AlGa2PSb2 [#156] | DFT (PBEsol) | bulk elastic modulus 59 GPa
GaInSb2 [#8], (010) slab, 11.4 Å thick | DFT (PBEsol) | ⟨d_NN⟩ 2.867 Å | film thickness t from the outermost nuclear positions 9.447 Å | shortest nearest-neighbor distance 2.800 Å
AsIn3PSb [#156] | DFT (PBEsol) (remark: doubtful) | c44 21.81 GPa | ν_H 0.321 | theoretical Vickers hardness (H_v, empirical model) 3.236 GPa | longitudinal wave velocity of the polycrystalline aggregate 3.877 km s⁻¹ | speed of sound (shear waves, polycrystal) 1.992 km s⁻¹ | θ_D from elastic constants 215.4 K
CdNa4S4Zn [#23], (001) slab, 5.4 Å thick | DFT-LDA | CBM depth below vacuum 2.97 eV